r2SCAN+rVV10 gives the reaction pyridine → C5H4N* + H* (by C-H scission, on the surface's metal atoms) on bare TiN(100) (1.16 nm² cell) (remark: this method missed its lab check on barriers; its electronic state is in doubt) an activation energy from the adsorbed state of 1.31 eV and a saddle-point energy relative to the isolated reactants of -0.03 eV.
r2SCAN+rVV10 gives the etch step (*O)2SiF2 + H2O(g) → (*O)SiF2(OH) + *OH (H2O breaking the Si-O back bond; once the site has reacted with 1 HF) on a-SiO2 (1.4 free OH nm⁻²) (fourfold-coordinated Si, initially 1.58/1.58 Å from its F neighbors and 1.59/1.60 Å from its O neighbors, 1.60 Å bond dissociates, 1.45 nm² simulation cell) (remark: this method missed its lab check on barriers; one patch of a glass that a learned potential made; one site of one small amorphous model; the surface is metastable, as it has a lower form) an activation barrier relative to the adsorbed reactants of 1.07 eV, a ΔETS vs. isolated reactants of 0.62 eV, a reverse barrier height of 0.73 eV and a ΔE‡_overall (maximum of Ej − Ei with state j after state i) of 1.07 eV.
r2SCAN+rVV10 gives the etch step NF3(g) → 2 F (each on 1 Zr) + F (on 2 Zr) + N (on 1 O), which forms NO, where the NO is held as a cation (NF3 breaking its N-F bond) on bare (-111) surface of monoclinic ZrO2 (1.33 nm^2 surface supercell) (remark: not checked against measurements) an activation barrier relative to the adsorbed state of 0.25 eV, a ΔETS (relative to the separated reactants) of -0.23 eV, an activation energy of the reverse reaction of 5.19 eV and a maximum energy climb along the reaction path, from any state to a later one of 0.25 eV.
rev-vdW-DF2//r2SCAN+rVV10 gives the reaction GeH4 → GeH3* + H* on non-crystalline HfO2 with 6.7 surface OH groups per square nanometer (simulation cell cross-section 1.19 nm²) (remark: r2SCAN+rVV10 missed its lab check on barriers; one patch of a glass that a learned potential made) an activation energy from the adsorbed state of 1.45 eV and a saddle-point energy relative to the isolated reactants of 1.14 eV.
r2SCAN+rVV10 gives the ligand transfer F* + B(CH3)3 → CH3* + BF(CH3)2, which hands CH3 to a top Hf atom (originally bonded to 6 F) on HfF4(100) (1.52 nm² cell) (remark: this method missed its lab check on barriers) an activation barrier relative to the adsorbed state of 0.43 eV, a ΔETS (relative to the separated reactants) of 0.01 eV, an energy barrier of the back reaction from the adsorbed products of 0.19 eV and a highest overall barrier between any state and a later state, with the desorption step counted of 1.12 eV.
HSE06-D3(BJ)//r2SCAN+rVV10 gives the reaction MoO2Cl2 → MoO2Cl* + Cl* on non-crystalline TiO2 with 4.1 surface OH groups per square nanometer (simulation cell cross-section 1.46 nm²) (remark: r2SCAN+rVV10 missed its lab check on barriers; one patch of a glass that a learned potential made) an activation energy from the adsorbed state of 0.58 eV and a saddle-point energy relative to the isolated reactants of -0.84 eV.
rev-vdW-DF2//r2SCAN+rVV10 gives the reaction RuCp2 → Ru(C5H5)* + C5H5* (RuCp2 = bis(cyclopentadienyl)ruthenium) on non-crystalline Ta2O5 with 4.7 surface OH groups per square nanometer (simulation cell cross-section 1.27 nm²) (remark: r2SCAN+rVV10 missed its lab check on barriers; one patch of a glass that a learned potential made; the saddle may be that of another motion; the slab has a lower form) an activation energy from the adsorbed state of 2.51 eV and a saddle-point energy relative to the isolated reactants of 1.54 eV.
rev-vdW-DF2//r2SCAN+rVV10 predicts that the etch step *IrF + *F → IrF2(g) (the Ir is an adatom, and takes F from the terrace) on (111) surface of iridium carrying 1.0 F per nm² on the terrace (1.02 nm^2 surface supercell) (remark: not checked against measurements; a structure isn't fully relaxed) has an activation energy Ea of 0.49 eV and an energy barrier of the back reaction from the adsorbed products of 0.17 eV.
HSE06-D3(BJ)//r2SCAN+rVV10 gives the reaction CH3* + H* → CH4(g) (recombinative desorption) at the two atoms of one dimer (Ga-CH3 and P-H) on otherwise bare GaP(001)(2×4) mixed-dimer surface (periodic surface cell, 2.36 nm²) (remark: r2SCAN+rVV10 missed its lab check on barriers; a higher saddle may lie on the way; the surface rearranged as it relaxed) a reaction barrier of 1.67 eV and a reverse barrier height with respect to the products in their adsorbed state of 1.62 eV.
RPBE//r2SCAN+rVV10 gives the reaction In (adatom) + Ga (top layer) → In (top layer) + Ga (adatom) (an adatom's exchange into the top layer) on clean GaN (10-10) (periodic surface cell, 1.32 nm²) (remark: not checked against measurements) a reaction barrier of 1.94 eV and an activation energy of the reverse reaction of 1.03 eV.
HSE06-D3(BJ)//r2SCAN+rVV10 gives the reaction N-AlMe(OiPr)* + H → N-Al(OiPr)* + CH4 (ligand's removal by a hydrogen atom; following N-H* + AlMe2(OiPr) → N-AlMe(OiPr)* + CH4; the grafted Al is bonded to one N and one NH2 of the surface) on AlN(10-10) with NH2 on every surface Al and H on every surface N, one per atom (periodic surface cell, 0.93 nm²) (remark: not checked against measurements) an activation barrier relative to the adsorbed state of 0.94 eV, an energy of the transition state above the separated reactants of 0.82 eV and a reverse barrier height with respect to the products in their adsorbed state of 2.14 eV.
optB88-vdW//r2SCAN+rVV10 predicts that the reaction SiMe2(NMe2)2 → SiMe2(NMe2)* + NMe2* (SiMe2(NMe2)2 = bis(dimethylamino)dimethylsilane) on clean Ru(0001) (simulation cell cross-section 1.01 nm²) (remark: r2SCAN+rVV10 missed its lab check on barriers) has an activation energy from the adsorbed state of 0.73 eV and a saddle-point energy relative to the isolated reactants of -0.93 eV.
r2SCAN+rVV10 gives the reaction SiH4(g) + Cl* → SiH3* + HCl(g) (exchange with a surface group; the two bonds swap partners) at a surface Si atom on chlorine-terminated Si(110) surface (periodic surface cell, 1.25 nm²) (remark: not checked against measurements; includes the strain of a crowded layer) an activation barrier relative to the adsorbed state of 3.61 eV, an energy of the transition state above the separated reactants of 3.45 eV, a reverse barrier height with respect to the products in their adsorbed state of 2.97 eV and an energetic span δE, max(Ej − Ei) with state j after state i, desorption included of 3.61 eV.
HSE06-D3(BJ)//r2SCAN+rVV10 predicts that the reaction Ge-H* + PCl3 → Ge-Cl* + PHCl2 on germanium (100) surface, 2×1 dimer reconstruction, with one hydrogen atom on each dimer atom (simulation cell cross-section 1.28 nm²) (remark: r2SCAN+rVV10 missed its lab check on barriers) has an activation energy from the adsorbed state of 1.23 eV and a saddle-point energy relative to the isolated reactants of 0.75 eV.
r2SCAN+rVV10 gives the reaction Al (adatom) + Ge (top layer) → Al (top layer) + Ge (adatom) (an adatom's exchange into the top layer) on clean Ge(001)-2×1 (2.56 nm² cell) (remark: not checked against measurements) a reaction barrier of 0.58 eV and an activation energy of the reverse reaction of 0.51 eV.
rev-vdW-DF2//r2SCAN+rVV10 gives the ligand transfer F* + BCl3 → Cl* + BFCl2, which hands Cl to a top In atom (originally bonded to 6 F) on InF3(01-12) (1.17 nm² cell) (remark: r2SCAN+rVV10 missed its lab check on barriers; a lower path may exist; the saddle may be that of another motion) an activation barrier relative to the adsorbed state of 0.13 eV, a ΔETS (relative to the separated reactants) of -0.25 eV, an activation energy of the reverse reaction, measured from an intermediate of 0.87 eV and a highest overall barrier between any state and a later state, with the desorption step counted of 0.22 eV.
HSE06-D3(BJ)//r2SCAN+rVV10 with a ωB97M-V cluster correction gives the reaction H* + H* → H2(g) (recombinative desorption) at the two atoms of one dimer (Si-H and Si-H) on H-covered Si0.25Ge0.75(001)-2×1 (2.51 nm² cell) (remark: r2SCAN+rVV10 missed its lab check on barriers; one random arrangement of the alloy) a reaction barrier of 2.84 eV and a reverse barrier height with respect to the products in their adsorbed state of 0.65 eV.
RPBE//r2SCAN+rVV10 predicts that the reaction benzotriazole → C6H4N3* + H* (by C-H scission) on clean Cu(111) (simulation cell cross-section 0.88 nm²) (remark: r2SCAN+rVV10 missed its lab check on barriers) has an activation energy from the adsorbed state of 1.16 eV and a saddle-point energy relative to the isolated reactants of 1.63 eV.
r2SCAN+rVV10 predicts that the reaction Al-O + H2O → Al-OH + H-O of one molecule with one Al-O bond in amorphous Al2O3 (at one 1.78 Å bond picked as typical, with the attacked Al bonded to 5 O, and the leaving O to 3 Al at angles of 129° and 136° to the bond) (remark: barely checked against measurements; a learned potential made the glass; other bonds change too; probably about 0.2 eV too low, to judge by coupled cluster on molecules; the search is unsure in glasses with a metal; includes the molecule's move from another atom, where it may react more easily; the attacked bond doesn't fully break; a higher saddle may lie on the way) has a transition-state energy above the molecule's lowest state beside the bond of 1.51 eV.
RPBE//r2SCAN+rVV10 gives the etch step *CoCl + *Cl → CoCl2(g) (the Co is an adatom, and takes Cl from the terrace) on Co(0001) with 1.2 Cl per nm² on its terrace (0.84 nm² cell) (remark: not checked against measurements; a higher saddle may lie on the way) an activation energy Ea of 0.55 eV and an energy barrier of the back reaction from the adsorbed products of 0.32 eV.
r2SCAN+rVV10 gives the reaction Br* + H* → HBr (ligand's removal by adsorbed hydrogen; following HBr → Br* + H*) on clean Rh(111) (periodic surface cell, 0.99 nm²) (remark: not checked against measurements; r2SCAN+rVV10's magnetism here may be an artefact; the products lie above the transition state; the saddle covers only part of the step) a reaction barrier of 0.16 eV and an energetic span δE, max(Ej − Ei) with state j after state i, desorption included of 2.54 eV.
rev-vdW-DF2//r2SCAN+rVV10 predicts that the reaction Cl* + H* → HCl(g) (recombinative desorption) at a threefold atom at the trench's edge and the dimer atom that it bears (Ga-Cl and As-H) on otherwise clean GaAs(001)-β2(2×4) (2.55 nm² cell) (remark: r2SCAN+rVV10 missed its lab check on barriers) has a reaction barrier of 1.12 eV, a reverse barrier height with respect to the products in their adsorbed state of 0.20 eV and an energetic span δE, max(Ej − Ei) with state j after state i, desorption included of 1.18 eV.
r2SCAN+rVV10 gives the etch step PF3(g) → F (on 1 Ga) + PF2 (on 1 Ga and 1 N) (PF3 breaking its P-F bond) on adsorbate-free GaN(10-10) (supercell cross-section 0.99 nm²) (remark: not checked against measurements; the path starts from an adduct; the saddle covers only a later part of the step) an activation barrier relative to the adsorbed reactants of 0.02 eV, a ΔETS vs. isolated reactants of -0.77 eV and a ΔE‡_overall (maximum of Ej − Ei with state j after state i) of 0.02 eV.
RPBE//r2SCAN+rVV10 predicts that the reaction H* + H* → H2(g) (recombinative desorption) at the two atoms of one dimer (C-H and C-H) on H-covered diamond(001)-2×1 (periodic surface cell, 1.01 nm²) (remark: r2SCAN+rVV10 missed its lab check on barriers; a spin crossing wasn't calculated; its electronic state is in doubt; the saddle may be that of another motion) has a reaction barrier of 4.50 eV, a reverse barrier height with respect to the products in their adsorbed state of 1.13 eV and an energetic span δE, max(Ej − Ei) with state j after state i, desorption included of 4.50 eV.
r2SCAN+rVV10 gives the reaction BH3(g) → BH2* + H* (dissociative adsorption) at the two atoms of one dimer (bare Ge and bare Ge) on unpassivated, adsorbate-free Si(001) surface, 2×1 (periodic surface cell, 2.36 nm²) (remark: this method missed its lab check on barriers) an activation barrier relative to the adsorbed state of 0.10 eV, an energy of the transition state above the separated reactants of -1.42 eV and an activation energy of the reverse reaction of 0.12 eV.
r2SCAN+rVV10 predicts that the reaction C2H5S* → C2H5* + S* at a full inhibitor layer of ethanethiol (bound by EtSH → C2H5S* + ½ H2; 6.1 per nm²) on clean W(110) (simulation cell cross-section 1.48 nm²) (remark: this method missed its lab check on layers' densities and losses; other bonds change too) has an activation energy barrier of 0.48 eV.
RPBE//r2SCAN+rVV10 gives the etch step *NbF3 + *F → NbF4(g) (the Nb is an adatom, and takes F from the terrace) on (110) surface of niobium carrying 0.8 F per nm² on the terrace (1.23 nm^2 surface supercell) (remark: not checked against measurements; a higher saddle may lie on the way) an activation energy Ea of 0.44 eV and an energy barrier of the back reaction from the adsorbed products of 0.01 eV.
HSE06-D3(BJ)//r2SCAN+rVV10 predicts that the reaction Mg (adatom) + Ga (top layer) → Mg (top layer) + Ga (adatom) (an adatom's exchange into the top layer) on clean GaSb (110) (periodic surface cell, 1.58 nm²) (remark: not checked against measurements) has a reaction barrier of 0.73 eV, an activation energy of the reverse reaction of 0.59 eV and an overall barrier height, largest energy difference between any state and a later, higher one of 0.78 eV.
RPBE//r2SCAN+rVV10 predicts that the reaction BuPO3H2 → O2P(OH)Bu* + H* (by O-H scission; BuPO3H2 = butylphosphonic acid) on clean Pt(111) (simulation cell cross-section 1.07 nm²) (remark: r2SCAN+rVV10 missed its lab check on barriers; its electronic state is in doubt) has an activation energy from the adsorbed state of 0.78 eV and a saddle-point energy relative to the isolated reactants of 1.08 eV.
r2SCAN+rVV10 gives the reaction Si-O + H2O → Si-OH + H-O of one molecule with one Si-O bond in phosphosilicate glass with one P to eight Si (modelled as Si32P4O74) (mean over 3 typical bonds) (remark: barely checked against measurements; the glass is a bond-switching model; probably about 0.2 eV too low, to judge by coupled cluster on molecules) a transition-state energy above the molecule's lowest state beside the bond of 1.78 eV.
rev-vdW-DF2//r2SCAN+rVV10 gives the reaction Ga (adatom) + Si (top layer) → Ga (top layer) + Si (adatom) (an adatom's exchange into the top layer) on unpassivated, adsorbate-free Si(001) surface, 2×1 (periodic surface cell, 2.36 nm²) (remark: not checked against measurements; a bare dimer is flat rather than buckled in some state) a reaction barrier of 1.38 eV and an activation energy of the reverse reaction of 0.70 eV.
optB88-vdW//r2SCAN+rVV10 gives the reaction CH3S* + H2 → MeSH + H* at a full inhibitor layer of methanethiol (bound by MeSH → CH3S* + ½ H2; 7.8 per nm²) on clean Mo(110) (simulation cell cross-section 1.54 nm²) (remark: r2SCAN+rVV10 missed its lab check on layers' densities and losses) an activation energy from the adsorbed state of 1.10 eV, a saddle-point energy relative to the isolated reactants of 1.04 eV, a reaction energy to the adsorbed products, relative to the separated reactants of 0.82 eV, a reaction energy including product desorption, relative to the separated reactants of 1.24 eV, a ΔE_rxn (separated reactants → separated products, surface annealed) of 0.75 eV and a desorption energy of the gaseous by-product of 0.42 eV.